Simulation summary

According to LAK on r2SCAN geometries, an In atom (bonded to 5 O; 2.51 Å from the defect) at interstitial H (charge -1; as a hydroxyl; nearest metals In at 2.5 Å, Zn at 2.5 Å, In at 2.8 Å, Ga at 2.9 Å and In at 3.0 Å) in InGaZnO4 (amorphous, low density, 4.75 g/cm³) (remark: such values missed their lab check, which had only other elements; a learned potential made the glass; metals trap two of the electrons, and in HSE06 such forms are almost never as stable as charge +1) has a quadrupole coupling C_Q of ¹¹⁵In of 185 MHz.